When Zn2Ge2AsP3 in #5 (P = 4.5 GPa) is calculated with DFT (PBE) (remark: doubtful), the CBM effective mass is 0.23 m0.

When MgCd4ZnS6 in P3m1 (+2.4% biaxial strain in the (10-10) plane) is calculated with vdW-DF2, the CBM effective mass is 0.15 m0.